r²SCAN+rVV10 predicts that the reaction O-H* + InMe2(dmp) → O-InMe(dmp)* + CH4 (first ligand exchange; dmp = 3-dimethylaminopropyl) on α-cristobalite SiO2(101) with 4.9 single silanols per nm² (1.63 nm² cell) (remark: this method missed its lab check on barriers; includes a rearrangement after desorption) has a largest energy rise from any state to any later state along the reaction coordinate, including product desorption of 0.65 eV.